First-principles data

- fluorite-type PtSn2, (1 1 1) surface plane, 15.1 Å film: PBEsol E_vac − EF 4.10 eV
- VSSe (space group P3m1), isolated sheet, 1 layer: RPBE (remark: doubtful) density of states within about 0.2 eV of the Fermi energy 0.866 states/eV per atom
- rutile tin dioxide (space group P4_2/mnm), (0 0 1) surface plane, 9.7 Å film: optB86b-vdW CBM depth below vacuum 6.24 eV [experiment: SnO2 (P42/mnm): electron affinity 4.8 eV]
- theophrastite (H2NiO2), isolated sheet, 2 layers: rev-vdW-DF2 valence band maximum below the vacuum level 2.59 eV